DFT results

| Compound | Space group | Case | Functional | Remark | Surface energy [J/m2] | experiment |
|---|---|---|---|---|---|---|
| TaNb₂W₈(001) slab | C2/m, #12 | 6.9 Å thick film | r²SCAN+SOC | - | 3.68 | - |
| InAl₃P₂Sb₂(11-20) slab | R3m, #160 | 4.2 Å thick film | r²SCAN+SOC | doubtful: it includes the strain energy of another functional's geometry | 0.53 | - |
| RaBe2P2 | I4/mmm | (100) surface, 11.3 Å film | BEEF-vdW | doubtful: it includes the strain energy of another functional's geometry | 0.77 | - |
| selenium(111) slab | Pm-3m, #221 | 9.7 Å thick film | DFT-PBEsol | - | 0.33 | Se (P3121): mean surface energy = 0.291 J/m² (sessile drop) |
| V₃Ru₄Zn(11-20) slab | R-3m, #166 | 4.2 Å thick film | HISS | doubtful: it includes the strain energy of another functional's geometry | 2.88 | - |
| Ca₂LaNi(110) slab | P4mm, #99 | 10.0 Å thick film | DFT-r2SCAN | - | 0.61 | - |
| Ag₇Cu₂(100) slab | C2/m, #12 | 8.6 Å thick film | EAM (force field) | - | 1.14 | - |
| Au₅Zn₂Al₂(010) slab | C2/m, #12 | 6.5 Å thick film | DFT-PBEsol | - | 0.93 | - |
| YFeSi(100) slab | P4/nmm, #129 | 10.0 Å thick film | AM05 | doubtful: it includes the strain energy of another functional's geometry | 2.00 | - |
| Mg₂HgZn₂Se₅(11-20) slab | R3m, #160 | 4.1 Å thick film | DFT-r2SCAN | - | 0.31 | - |
| IrNi₅(10-10) slab | P-62m, #189 | 7.5 Å thick film | DFT-r2SCAN | doubtful: it includes the strain energy of another functional's geometry | 2.23 | - |
| Na₃SmBr₆(11-20) slab | R-3, #148 | 3.7 Å thick film | DFT-PBEsol | - | 0.16 | - |
| YScGa | Pnma | (001) surface, 8.2 Å film | PET-MAD-S 1.6 (machine-learned potential) | - | 1.30 | - |
| CuIn2AsS2 | I-4m2 | (100) surface, 10.2 Å film | rev-vdW-DF2 | doubtful: it includes the strain energy of another functional's geometry | 0.58 | - |
| FeCo₄Al₅(110) slab | P4/mmm, #123 | 8.0 Å thick film | SevenNet-0 (machine-learned potential) | - | 2.01 | - |
| Y₄InSnC₂(11-20) slab | P-6m2, #187 | 7.1 Å thick film | PET-OMAD-S (machine-learned potential) | - | 0.93 | - |
| Ti₆GeSi₂(10-10) slab | P-62m, #189 | 17.8 Å thick film | rVV10 | doubtful: it includes the strain energy of another functional's geometry | 2.49 | - |
| Cu₄Zn₅(100) slab | I4/mmm, #139 | 7.9 Å thick film | SCAN+rVV10 | doubtful: it includes the strain energy of another functional's geometry | 1.80 | - |
| roterbärite (CuPdBiSe₃) | - | (010) face, 11.9 Å thick film | DFT-PBEsol | - | 0.59 | - |
| ScIrCoSn(110) slab | F-43m, #216 | 8.9 Å thick film | SevenNet-l3i5 (machine-learned potential) | - | 1.12 | - |
| Zr₃Nb₂N₅(110) slab | C2/m, #12 | 12.0 Å thick film | PET-MAD-S 1.6 (machine-learned potential) | - | 2.34 | - |
| Ba2AuO2I | R-3m | (11-20) surface, 10.8 Å film | DFT-PBEsol | - | 0.43 | - |
| HfTaSi₂C₄(11-20) slab | P3m1, #156 | 6.5 Å thick film | r²SCAN+SOC | doubtful: it includes the strain energy of another functional's geometry | 1.78 | - |
| BaPdSiGe2 | I4mm | (100) surface, 4.5 Å film | DFT-r2SCAN | - | 0.75 | - |
| RbK₃Na₂As₂(11-20) slab | P3m1, #156 | 5.3 Å thick film | r²SCAN+rVV10 | - | 0.31 | - |
| YPtAg(010) slab | Cmcm, #63 | 9.5 Å thick film | DFT-r2SCAN | - | 1.57 | - |
| Ti2RuAu | P4/mmm | (110) surface, 4.3 Å film | DFT-r2SCAN | - | 1.77 | - |
| TaRu₂Fe(110) slab | Fm-3m, #225 | 6.5 Å thick film | PBEsol+SOC | - | 2.76 | - |
| titanium monoselenide(110) slab | Pnma, #62 | 9.0 Å thick film | DFT-r2SCAN | - | 1.30 | - |
| La₂Pd₆B(0001) slab | P-3m1, #164 | 5.3 Å thick film | HSE12s | doubtful: it includes the strain energy of another functional's geometry | 0.76 | - |
| LuIrAl(10-10) slab | P-62m, #189 | 12.0 Å thick film | DFT-HSE06 | doubtful: it includes the strain energy of another functional's geometry | 1.69 | - |
| Ba₂CuZn(10-10) slab | P6₃/mmc, #194 | 7.7 Å thick film | DFT-PBEsol | - | 0.64 | - |